First-principles data

- MnRh5Se8 (I-4m2), P substituting for Se (next to 4 Rh), 1 in 16: PET-OMat-S (machine-learned potential) energy of substitution -0.1 eV
- Li5Tl2 (R-3m), silver atom occupying a thallium lattice site, substituted fraction x = 1/8: r2SCAN+rVV10 (remark: doubtful: it includes the strain energy of another functional's geometry) energy of substitution 0.6 eV
- hexagonal Sb2Te, iron atom occupying an antimony lattice site (site 2 of 3), substituted fraction x = 1/24: rVV10 energy of substitution 1.0 eV
- MgCdZn2S4 (P3m1), indium atom occupying a cadmium lattice site, substituted fraction x = 1/4: DFT-r2SCAN energy of substitution 1.3 eV
- AgCuTl2Cl6 (I4/mmm), lead atom occupying a thallium lattice site, substituted fraction x = 1/8: PET-OMAD-S (machine-learned potential) energy of substitution -0.6 eV
- In2Ga2P3As (Amm2), titanium atom occupying an indium lattice site, substituted fraction x = 1/8: DFT-PBEsol energy of substitution 0.1 eV
- Sc4Sb3Se (Cmmm), niobium atom occupying an antimony lattice site (site 1 of 2), substituted fraction x = 1/12: DFT-PBEsol energy of substitution 4.3 eV
- HfSe3 (P21/m), gold atom occupying a hafnium lattice site, substituted fraction x = 1/8: rVV10 energy of substitution 5.0 eV